First-principles data

monoclinic La4PdPtI2 (space group P2/m) by r2SCAN+rVV10 -> unscreened plasma frequency 2.52 eV, square root of the mean-square Fermi velocity 3.04 ×10⁵ m/s, interconnect figure of merit ρλ 25.2 ×10⁻¹⁶ Ω m², ωp,min 0.90 eV, ωp,max 3.05 eV, resistivity × MFP along the best axis 17.6 ×10⁻¹⁶ Ω m²
rhombohedral NiPtO2 (space group R-3m) by r2SCAN+U -> unscreened plasma frequency 5.84 eV, square root of the mean-square Fermi velocity 6.48 ×10⁵ m/s, interconnect figure of merit ρλ 10.8 ×10⁻¹⁶ Ω m², ωp,min 4.55 eV, ωp,max 6.38 eV, resistivity × MFP along the best axis 10.2 ×10⁻¹⁶ Ω m²
orthorhombic Ca3RhPd (space group Fmmm) by r²SCAN -> unscreened plasma frequency 4.07 eV, square root of the mean-square Fermi velocity 6.09 ×10⁵ m/s, interconnect figure of merit ρλ 18.7 ×10⁻¹⁶ Ω m², ωp,min 3.14 eV, ωp,max 5.04 eV, resistivity × MFP along the best axis 13.6 ×10⁻¹⁶ Ω m²
monoclinic CaGaGe3 (space group P21/m) by r²SCAN -> unscreened plasma frequency 3.15 eV, square root of the mean-square Fermi velocity 6.50 ×10⁵ m/s, interconnect figure of merit ρλ 34.0 ×10⁻¹⁶ Ω m², ωp,min 2.20 eV, ωp,max 4.04 eV, resistivity × MFP along the best axis 21.4 ×10⁻¹⁶ Ω m²
cubic NaYB12 (space group Fm-3m) by r²SCAN -> unscreened plasma frequency 1.47 eV, square root of the mean-square Fermi velocity 4.32 ×10⁵ m/s, interconnect figure of merit ρλ 104 ×10⁻¹⁶ Ω m²
cubic LaMn4P12 (space group Im-3) by r²SCAN -> unscreened plasma frequency 1.45 eV, square root of the mean-square Fermi velocity 2.26 ×10⁵ m/s, interconnect figure of merit ρλ 58.5 ×10⁻¹⁶ Ω m², spin polarization P of the electric current -83 %
tetragonal BaPtAl (space group P4/nmm) by r2SCAN+rVV10 -> unscreened plasma frequency 4.35 eV, square root of the mean-square Fermi velocity 5.59 ×10⁵ m/s, interconnect figure of merit ρλ 14.9 ×10⁻¹⁶ Ω m², ωp,min 2.01 eV, ωp,max 5.14 eV, resistivity × MFP along the best axis 10.9 ×10⁻¹⁶ Ω m²
hexagonal CaMg2In3 (space group P63/mmc) by r²SCAN -> unscreened plasma frequency 4.47 eV, square root of the mean-square Fermi velocity 7.26 ×10⁵ m/s, interconnect figure of merit ρλ 19.5 ×10⁻¹⁶ Ω m², ωp,min 3.74 eV, ωp,max 4.79 eV, resistivity × MFP along the best axis 17.7 ×10⁻¹⁶ Ω m²
cubic Ba2ScIrO6 (space group Fm-3m) by r²SCAN -> unscreened plasma frequency 1.93 eV, square root of the mean-square Fermi velocity 2.55 ×10⁵ m/s, interconnect figure of merit ρλ 36.3 ×10⁻¹⁶ Ω m², spin polarization P of the electric current -100 %
hexagonal Mo4Mn3 (space group P6/mmm) by r²SCAN -> unscreened plasma frequency 2.08 eV, square root of the mean-square Fermi velocity 2.06 ×10⁵ m/s, interconnect figure of merit ρλ 26.8 ×10⁻¹⁶ Ω m², ωp,min 1.78 eV, ωp,max 2.56 eV, resistivity × MFP along the best axis 22.7 ×10⁻¹⁶ Ω m²
tetragonal AgAu5Si (space group P4/mmm) by r²SCAN -> unscreened plasma frequency 7.36 eV, square root of the mean-square Fermi velocity 10.8 ×10⁵ m/s, interconnect figure of merit ρλ 10.3 ×10⁻¹⁶ Ω m², ωp,min 7.05 eV, ωp,max 7.51 eV, resistivity × MFP along the best axis 9.68 ×10⁻¹⁶ Ω m²
orthorhombic La2Pd4Sn3 (space group Cmce) by r²SCAN -> unscreened plasma frequency 2.79 eV, square root of the mean-square Fermi velocity 4.28 ×10⁵ m/s, interconnect figure of merit ρλ 29.1 ×10⁻¹⁶ Ω m², ωp,min 2.30 eV, ωp,max 3.13 eV, resistivity × MFP along the best axis 24.5 ×10⁻¹⁶ Ω m²
tetragonal Sr2RhAg3Sn4 (space group P-4m2) by r²SCAN -> unscreened plasma frequency 4.88 eV, square root of the mean-square Fermi velocity 6.89 ×10⁵ m/s, interconnect figure of merit ρλ 15.1 ×10⁻¹⁶ Ω m², ωp,min 2.05 eV, ωp,max 5.80 eV, resistivity × MFP along the best axis 10.9 ×10⁻¹⁶ Ω m²
rhombohedral La8Ge3Se4S (space group R-3m) by r2SCAN+rVV10 -> unscreened plasma frequency 3.05 eV, square root of the mean-square Fermi velocity 6.06 ×10⁵ m/s, interconnect figure of merit ρλ 32.1 ×10⁻¹⁶ Ω m²
tetragonal YRu4Si2 (space group P42/mnm) by r²SCAN -> unscreened plasma frequency 2.91 eV, square root of the mean-square Fermi velocity 2.49 ×10⁵ m/s, interconnect figure of merit ρλ 16.3 ×10⁻¹⁶ Ω m², ωp,min 2.87 eV, ωp,max 2.93 eV, resistivity × MFP along the best axis 15.5 ×10⁻¹⁶ Ω m²
orthorhombic Y2RhIrSi4 (space group Amm2) by r²SCAN -> unscreened plasma frequency 5.05 eV, square root of the mean-square Fermi velocity 6.59 ×10⁵ m/s, interconnect figure of merit ρλ 13.5 ×10⁻¹⁶ Ω m², ωp,min 2.73 eV, ωp,max 6.24 eV, resistivity × MFP along the best axis 8.98 ×10⁻¹⁶ Ω m²
monoclinic BiMo2S2 (space group P21/m) by r²SCAN -> unscreened plasma frequency 2.66 eV, square root of the mean-square Fermi velocity 3.68 ×10⁵ m/s, interconnect figure of merit ρλ 28.3 ×10⁻¹⁶ Ω m², ωp,min 1.24 eV, ωp,max 4.05 eV, resistivity × MFP along the best axis 13.3 ×10⁻¹⁶ Ω m²
hexagonal Ag4Zn3 (space group P6/mmm) by r²SCAN -> unscreened plasma frequency 7.90 eV, square root of the mean-square Fermi velocity 10.7 ×10⁵ m/s, interconnect figure of merit ρλ 8.83 ×10⁻¹⁶ Ω m², ωp,min 7.42 eV, ωp,max 8.14 eV, resistivity × MFP along the best axis 8.34 ×10⁻¹⁶ Ω m²
monoclinic SnAsSe4 (space group C2/m) by r2SCAN+rVV10 -> unscreened plasma frequency 2.63 eV, square root of the mean-square Fermi velocity 4.07 ×10⁵ m/s, interconnect figure of merit ρλ 30.9 ×10⁻¹⁶ Ω m², ωp,min 1.40 eV, ωp,max 3.56 eV, resistivity × MFP along the best axis 18.7 ×10⁻¹⁶ Ω m²
Y6Pt2Zn (space group Immm) by r²SCAN -> unscreened plasma frequency 1.71 eV, square root of the mean-square Fermi velocity 1.73 ×10⁵ m/s, interconnect figure of merit ρλ 32.1 ×10⁻¹⁶ Ω m², ωp,min 1.68 eV, ωp,max 1.74 eV, resistivity × MFP along the best axis 31.2 ×10⁻¹⁶ Ω m²
tetragonal TiPt9Ga2 (space group P4/mmm) by r²SCAN -> unscreened plasma frequency 3.61 eV, square root of the mean-square Fermi velocity 3.58 ×10⁵ m/s, interconnect figure of merit ρλ 14.7 ×10⁻¹⁶ Ω m², ωp,min 3.60 eV, ωp,max 3.62 eV, resistivity × MFP along the best axis 14.5 ×10⁻¹⁶ Ω m²
SrSc4Zn5 (space group P4/mmm) by r²SCAN -> unscreened plasma frequency 3.63 eV, square root of the mean-square Fermi velocity 3.85 ×10⁵ m/s, interconnect figure of merit ρλ 15.5 ×10⁻¹⁶ Ω m², ωp,min 1.72 eV, ωp,max 4.28 eV, resistivity × MFP along the best axis 11.5 ×10⁻¹⁶ Ω m²
Ba3PdGa3 (space group Cmcm) by r²SCAN -> unscreened plasma frequency 2.32 eV, square root of the mean-square Fermi velocity 3.11 ×10⁵ m/s, interconnect figure of merit ρλ 31.1 ×10⁻¹⁶ Ω m², ωp,min 1.91 eV, ωp,max 2.85 eV, resistivity × MFP along the best axis 24.3 ×10⁻¹⁶ Ω m²
tetragonal MnZn2Ga (space group I4/mmm) by r²SCAN -> unscreened plasma frequency 6.40 eV, square root of the mean-square Fermi velocity 7.59 ×10⁵ m/s, interconnect figure of merit ρλ 9.59 ×10⁻¹⁶ Ω m², ωp,min 6.29 eV, ωp,max 6.45 eV, resistivity × MFP along the best axis 8.85 ×10⁻¹⁶ Ω m²